Ir(111), with a quarter layer of O in fcc hollows (2×2), surface Ir atom (bonded to O and 9 Ir, and to Ga of the adsorbate; 1.2 Å below the adsorbate-free surface's top heavy atom; one of 3 alike) beside reacted GaMe3 (split into CH3Ga (on Ir) and 2 × CH3 (on Ir)), coverage 0.98 per nm²
functional: r²SCAN+rVV10
remark: other products may be lower
interatomic distance between bonded Ir and O atoms: 2.06 Å
smallest bonded Ir–Ir distance: 2.70 Å
Ir-Ir bond length (max): 2.77 Å
surface–adsorbate Ir–Ga bond length: 2.49 Å